First-principles data

* MnFeCo (P3m1), +1.6% uniaxial strain along [11-20]: MACE-MPA-0 (machine-learned potential) average volume per atom 10.8 A^3/atom
* monoclinic LuO$_8$Ta$_2$Y (P2), ε$_{biax}$ = -2.4% in the (010) plane: DFT (PBEsol) average volume per atom 11.7 A^3/atom
* orthorhombic magnesium silicon arsenide (MgSiAs$_2$) (Pna2$_1$): SevenNet-l3i5 (machine-learned potential) average volume per atom 24.2 A^3/atom
* monoclinic Cd$_3$SeTe$_2$ (C2/m): DFT-LDA average volume per atom 25.0 A^3/atom